DFT results

[RPBE ΔSCF on r2SCAN+rVV10 geometries] clean W(110), surface W atom (bonded to H and 10 W, and to Si of the adsorbate; level with the adsorbate-free surface's top heavy atom; one of 3 alike) beside the adsorbed product of the step SiH3* → SiH2* + H* (earlier: SiH4 dissociates at its bond to H), coverage 0.88 per nm² (remark: its lab check passed, but had no case like this; the product may have lower forms): W 4f7/2 binding energy (referenced to the Fermi level, calibrated to one measured line) = 31.17 eV, W 4f7/2 relative binding energy (substrate line set to zero) = -0.22 eV